Simulation summary

Compound	Symmetry	System	Functional	Remark	Result
Cd3K2Te4	C2/c	neutral Cd vacancy (VCd), at the Cd-rich extreme	r2SCAN+rVV10	-	defect formation enthalpy ΔHf 1.88 eV
rock-salt niobium(IV) carbide	-	-	r2SCAN	-	net spin moment 0.00 μ_B/atom
Ti2ZrPb3O12	P2/c	-	r2SCAN+rVV10	-	bulk elastic modulus 154 GPa
δ-Al3Pd2	P-3m1	-	r2SCAN	-	cell volume per atom 15.9 Å³/atom
WTi3Ge4Sb4	P4/nmm	(001) surface plane	r2SCAN	-	surface energy γ 0.74 J m⁻²
Ga5BeMg3	P-62m	-	r2SCAN	-	net spin moment 0.00 μ_B/atom
IrBiS	P213	-	r2SCAN+rVV10	-	net spin moment 0.00 μ_B/atom
ScNi4As2	P42/mnm	-	r2SCAN	-	bulk elastic modulus 169 GPa
Ba6Ca6MgC13O39	R3	-	r2SCAN	-	ε_elec from r2SCAN 2.75
Bi4Sb2Te3	P-3m1	-	r2SCAN+D4	-	bulk elastic modulus 34 GPa
CsBaTa3Ru8In2Sn5	Pmm2	-	r2SCAN+rVV10	the magnetic order is undecided	largest site-resolved magnetic moment 0.07 Bohr magnetons; saturation magnetic polarisation Js 0.02 T; magnitude of the spin polarization at the Fermi level 25 %
Ga3Nb2Zr3	P63/mcm	interstitial He (He_i)	r2SCAN	-	binding energy (BE) of one additional He atom -2.10 eV; relaxation volume Ω_rel of an interstitial helium atom 8.1 Å^3; M_tot(host cell + one He atom) − M_tot(host cell) 0.00 Bohr magnetons
Bi2NiBa5	Pbam	-	r2SCAN+rVV10	the magnetic order is undecided	net spin moment 0.10 μ_B/atom
sanmartinite (zinc tungsten oxide)	-	-	HSE06	-	calculated minimum direct energy gap 4.43 eV; calculated energy gap including spin-orbit interaction 4.40 eV
Hf4C2O	C2/m	-	r2SCAN	-	bulk elastic modulus 193 GPa
Be2SiO4	I-42d	(110) surface	r2SCAN	-	surface energy γ 1.14 J m⁻²
chalcopyrite CuInS2	I-42d	(101) surface	r2SCAN+rVV10	-	surface energy γ 0.68 J m⁻²
Al4Ge9SiO26	P1	-	r2SCAN+rVV10	-	cell volume per atom 8.9 Å³/atom
antiperovskite SnBa3O	-	(110) surface plane	r2SCAN+rVV10	-	surface energy γ 0.65 J m⁻²
ZnHf	Pm-3m	-	r2SCAN	-	crystal density 11.48 g cm⁻³; energy relative to competing phases 11 meV/atom; atomization energy per atom 4.15 eV atom⁻¹; N(EF) 0.23 per eV per atom
Sn2Ca3O7	Amm2	(010) surface plane	r2SCAN	-	surface energy γ 1.42 J m⁻²
TaTiN3	Cmcm	(041) surface plane	PBEsol	-	E_vac − EF 5.06 eV
α-NaFeO2-type SrHfN2	R-3m	-	HSE06	-	calculated minimum direct energy gap 1.83 eV; calculated energy gap including spin-orbit interaction 1.12 eV
SnSrAs2	C2/c	(111) surface plane	r2SCAN+rVV10	-	E_vac − EF 4.37 eV
AlGa2TlAs4	I-4	-	the study of doping limits (r2SCAN, against HSE06's band edges)	-	p-type doping limit relative to the valence band maximum -0.13 eV; n-type Fermi-level limit below EC -0.47 eV
Nb3Tl5Se6	P31m	(0001) surface plane	r2SCAN+rVV10	-	surface energy γ 0.26 J m⁻²
V4Zr4Ge3Si	P4mm	-	r2SCAN	-	crystal density 6.65 g cm⁻³; energy relative to competing phases 4 meV/atom; atomization energy per atom 5.58 eV atom⁻¹; N(EF) 0.35 per eV per atom
IrYb3C4	C2/m	-	r2SCAN+rVV10	-	calculated electronic band gap 0.00 eV
Mg2Li2O3	R-3m	-	r2SCAN	-	crystal density 3.04 g cm⁻³; energy relative to competing phases 28 meV/atom; atomization energy per atom 4.68 eV atom⁻¹
LaTiClF6	P63/mmc	-	HSE06	-	calculated minimum direct energy gap 3.97 eV; calculated energy gap including spin-orbit interaction 3.91 eV
Ta3GaAg3KO12	R-3m	(11-23) surface plane	r2SCAN	perhaps lowered by a distortion	surface energy γ 0.35 J m⁻²
CsSc13Ti6Se10S22	P2/m	-	PBEsol	-	bulk elastic modulus 20 GPa